DFT results

Task: estimate the HSE06 hybrid DFT result for neutral O in an interstitial position (Oᵢ) in CrTi₃Te₈ [R-3m, #166] (24-atom simulation cell).
Answer: net spin moment of the cell 5.697 μB and largest spin moment on one atom 3.324 μB

Q: What does DFT (PBEsol) give for Fe at the Ga position (Fe_Ga) in ordered In₀.₇₅Ga₀.₂₅As₀.₇₅Sb₀.₂₅ [P1, #1] (1 out of 4) (remark: doubtful: the moment doesn't fit the electron count, so bands are partly filled on this k-mesh)?
A: The net spin moment of the cell is 4.481 μB and the largest spin moment on one atom is 3.117 μB.

Q: What does r2SCAN+rVV10 give for Br at the O position (Br_O) (site 1 of 3) in CrYO₄F [C2/m, #12] (1 out of 16)?
A: The net spin moment of the cell is 1 μB and the largest spin moment on one atom is 0.781 μB.

Q: What does rVV10 give for the neutral Cl vacancy (V_Cl) (1-fold site) in MnCl₄ [P2/c, #13] (30-atom simulation cell)?
A: The net spin moment of the cell is 19 μB and the largest spin moment on one atom is 3.413 μB.